Calculations on substitutional oxygen on the nitrogen site next to substitutional boron on the silicon site in beta-silicon nitride (charge -1, spin 1/2, on the N site with 3 Si at a mean 1.74 Å, about C1 symmetry, nucleus: Si with 4 N at 1.71 to 1.74 Å, 4.56 Å from the atom with the most spin) with r2SCAN on HSE06 geometries (remark: this charge is never the stable one; the isotropic part lacks core polarization) yield an isotropic hyperfine interaction with the ²⁹Si nucleus of -47.1 MHz and an anisotropic ²⁹Si hyperfine constant b (A∥ = a + 2b) of -2.37 MHz.
Calculations on substitutional copper on the silicon site in 4H-silicon carbide (4H polytype, charge -2, spin 1/2, on the hexagonal site of Si, about Cs symmetry, nucleus: Si with 4 C at 1.85 to 1.91 Å, 3.05 Å from the atom with the most spin, mean of 2 alike) with r2SCAN on HSE06 geometries (remark: rough, as it's sensitive to the k-mesh; the isotropic part lacks core polarization) yield an isotropic hyperfine interaction with the ²⁹Si nucleus of 11.6 MHz and an anisotropic ²⁹Si hyperfine constant b (A∥ = a + 2b) of -1.19 MHz.